Computed values

r2SCAN gives Co1 Cu3 (R-3m) (remark: doubtful: it includes the strain energy of another functional's geometry) an energy of formation of 0.07 eV per atom.

PBE+U predicts that Cs2 Fe2 O5 Rb4 (C2/m) has an energy of formation of -1.45 eV per atom.

HSE06@PBE predicts that H6 La1 O6 Y1 (P-6) (biaxially strained by -2.4% in the (0001) plane) has a calculated smallest direct gap of 5.571 eV.

r²SCAN+D3(BJ)-ATM predicts that α-Si3N4 has a static permittivity of 7.7. Experimentally, it has a static permittivity of 7.68 (α, CVD, at 35 GHz, density 3.15 g/cm3).